DFT results

crystal; symmetry; case; method; remark; mean density of states in a window of roughly ±0.4 eV centred on E_F [states/eV per atom]
TiTaC2; P4/mmm, No. 123; -; DFT (r2SCAN); doubtful; 0.249
RuWO5; Amm2, No. 38; substitutional Se impurity at the O site (SeO) (next to 2 Ru and 1 W), 1-in-20 replacement; r2SCAN-L; doubtful: the cells may differ in a second way, such as a distortion that only some of them made, so their differences needn't come from the stated change; 0.238
Ti3ZnN; Pm-3m; neutral B interstitial, 35-atom cell; hybrid DFT (HSE06); -; 0.444
Hg2NbF6; P-31m, No. 162; -; OFR2; -; 0.093